Simulation summary

At the rev-vdW-DF2 level, the band of the bend of CH bonded to two C and Ru (the 2nd highest in wavenumber of 6 such; one mode per cell) at the reacting site after the step RuCp2 → Ru(C5H5)* + C5H5* on bare Rh(111) (1.0 nm² cell) (remark: such values missed their lab check in r2SCAN+rVV10; the product may have lower forms) shows a harmonic vibrational frequency of 1237 cm⁻¹.
According to r²SCAN, substitutional N on the S site complexed with a vacancy on the S sublattice in molybdenite (MoS2) (space group P63/mmc) (2H polytype, at the measured lattice, charge -1, C3v symmetry, local vibrational mode: the highest of 2, 2-fold degenerate) has a proportion of the vibrational mode's kinetic energy localised on the nitrogen of the defect of 0.93, a fraction of the mode's kinetic energy on a Mo atom 1.94 Å from the defect's N atom (largest fraction among 3 such atoms) of 0.02, a kinetic energy fraction of the mode localized on the 2nd largest contributor of the 3 Mo neighbors at 1.94 Å from the defect N of 0.02 and a kinetic energy fraction of the mode localised on the 3rd largest contributor of the 3 Mo neighbours at 1.94 Å from the defect N of 0.02.
At the r²SCAN level, substitutional Pd on the Ti site in cubic SrTiO3 (remark: this charge state isn't settled) shows a d_NN(Pd–O) at q = -1 of 1.99 angstrom, an off-center distance of the Pd dopant, charge state -1 of 0.00 angstrom, a d_NN(Pd–O) at q = -2 of 2.11 angstrom and an off-center distance of the Pd dopant, charge state -2 of 0.00 angstrom.
At the r2SCAN+rVV10 level, one adsorbed Zr atom on an Cu(100) substrate shows a d(ad–Cu), shortest, most stable site of 2.54 angstrom, a height above the topmost atom of the clean surface at the most stable adsorption site of 1.77 angstrom, a Bader charge at the lowest-energy site of 1.09 e and an adatom local spin magnetic moment, magnitude, by Hirshfeld analysis at the energetically most favourable site of 0.92 μB.
At the r²SCAN level, Mg_Ga + H near the interface of amorphous HfO2 on amorphous InGaZnO4 (at a depth of 3.1 Å in amorphous InGaZnO4 from interface 1) (remark: one site in one model; a metastable level in HSE06; the glass itself may hold the carrier; involves a charge at which the stack's own anions bond to each other; its depth differs with its charge; the same calculation in HSE06 missed its lab check) shows a +2/+1 CTL referenced to the VBM of amorphous InGaZnO4 of 1.47 eV.
According to r²SCAN, an O atom (bonded to 2 In and 1 Ga; 3.01 Å from the defect) at an O vacancy holding two H (charge +2; as one H on metal and a hydroxyl; the missing O was bonded to 2 In and 2 Ga; nearest metals Ga at 2.0 Å, In at 2.3 Å, Ga at 2.3 Å, In at 3.0 Å and In at 3.3 Å) in amorphous indium gallium oxide with an atomic In:Ga ratio of 1:1 (remark: not checked against measurements; a learned potential made the glass; without the cell's charged background, about 0.2 eV higher per unit of positive charge; with the core hole its sign may differ) has an initial-state O 1s core-level binding energy shift relative to the O average in the defect-free film of -0.36 eV and a change in the atom's initial-state O 1s binding energy on introducing the defect of 0.07 eV.
According to DD-PBE0 on HSE06 geometries, Cl on O's site next to interstitial F in monoclinic ZrO2 (space group P21/c) (charge +1, spin 1/2, on the O site with 3 Zr at a mean 2.09 Å, about C1 symmetry, nucleus: O with 3 Zr at 2.18 to 2.37 Å and 1 Cl at 2.21 Å, with the most spin) (remark: this charge is never the stable one) has an isotropic hyperfine interaction with the oxygen-17 nucleus of -49.5 MHz, a uniaxial hyperfine constant b of the oxygen-17 nucleus (A∥ = a + 2b) of -105 MHz, a ¹⁷O quadrupolar coupling constant C_Q of -10.0 MHz and a local spin population from Voronoi analysis of 0.650 electrons.
At the r²SCAN level, a Si vacancy with added H near the interface of SiO2 on 4H-SiC(11-20) (2.3 Å on the 4H-SiC side of interface 1) (remark: one site in one model; not checked against measurements) shows a binding energy (positive if bound) relative to interstitial H 6.8 Å into the 4H-SiC, Fermi level at the CBM of 4H-SiC of 3.13 eV.